[r2SCAN+rVV10] CdGeCO (P3m1, No. 156), on the lattice of SnGeCO: density of states within about 0.2 eV of the Fermi level = 0.493 states/eV per atom, mean Fermi velocity = 3.921 10⁵ m/s